formula & space group & case & functional & result & experiment \\
\hline
monoclinic Mg2BN2Br & C2/c, #15 & - & diffusion Monte Carlo on cohesion (with LDA's fixed nodes, against r2SCAN) & cohesive energy correction ΔE_coh from diffusion quantum Monte Carlo -0.03 eV atom⁻¹ & - \\
MgSn2O5 & Cmcm & (100) surface & r²SCAN & surface formation energy 0.98 J/m² & - \\
rhombohedral ordered Zr0.75Ti0.25N & R-3m, #166 & - & r²SCAN & incompressibility 266 GPa & - \\
Li2WO4-IV & - & - & r²SCAN & ΔH_f -2.42 eV atom⁻¹ & Li2WO4 (hexagonal, R-3): formation enthalpy = -1603.7 kJ/mol (298 K) \\
trigonal Na2BaS2 & P-3m1, #164 & - & r2SCAN+rVV10 & net spin moment 0.00 μB/atom & - \\
orthorhombic CsVOF3 & Pbam, #55 & - & HSE & calculated band gap 4.34 eV & - \\
Sr3Au8 & Immm & - & MS2 & ΔH_f -0.50 eV atom⁻¹ & - \\
monoclinic ZrSnO4 & P2/c, #13 & - & HSE & calculated band gap 5.24 eV & - \\
hexagonal CeCrGe3 & P63/mmc, #194 & - & r²SCAN & ΔH_f -0.47 eV atom⁻¹ & - \\
hexagonal Rb3Te2S & P-62m, #189 & - & r2SCAN+rVV10 & average volume per atom 42.1 Å³ per atom & - \\
anti-Ruddlesden–Popper Ba4As2O & I4/mmm, #139 & - & r2SCAN+rVV10 & average volume per atom 32.5 Å³ per atom & - \\
layered perovskite NaLaTiO4 & - & - & r²SCAN & incompressibility 123 GPa & - \\
monoclinic OsSbTe & P21/c, #14 & - & derived from DFT (r2SCAN) & band gap of the r2SCAN starting point for G0W0 0.96 eV & - \\
MnSbO3 & Pnma & - & r2SCAN+U & ΔH_f -1.64 eV atom⁻¹ & - \\
rhombohedral Ca3Bi2Te6 & R-3m, #166 & - & r2SCAN+U & incompressibility 25 GPa & - \\
Bi2Si3O9 & P63/m & - & r²SCAN & average volume per atom 13.8 Å³ per atom & - \\
monoclinic ZrSnTe4 & P2/m, #10 & - & r²SCAN & ρ_calc 5.86 g cm⁻³; E_hull (compound itself excluded from the hull) 80 meV atom⁻¹; cohesive energy E_c 3.56 eV atom⁻¹; D(E_F) 0.35 per eV per atom & - \\
rhombohedral ZnZrN2 & R-3m, #166 & - & r²SCAN & ΔH_f -1.02 eV atom⁻¹ & - \\
cubic Nb2TcOs & Fm-3m, #225 & - & r²SCAN & net spin moment 0.00 μB/atom & - \\
orthorhombic GdCo2B6 & Immm, #71 & - & r²SCAN & average volume per atom 8.8 Å³ per atom & - \\
K2ZnSiTe4 & I-42m & - & a learned potential & relative energy of the lowest competing CSP structure (this crystal = 0, both MLIP-relaxed) 15 meV atom⁻¹ & - \\
SrBiFeTiO6 & Pc & transition: Néel & HSE06 fit to orders, Monte Carlo & Néel temperature from HSE06 energy mapping 285 K & - \\
Ba2MgO3 & Fddd & - & diffusion Monte Carlo on cohesion (with LDA's fixed nodes, against r2SCAN) & cohesive energy correction ΔE_coh from diffusion quantum Monte Carlo -0.13 eV atom⁻¹ & - \\
tetragonal NaZn2GaSe4 & I-4, #82 & - & HSE & calculated lowest direct bandgap 2.15 eV; bandgap calculated with spin–orbit coupling (SOC) 2.02 eV & - \\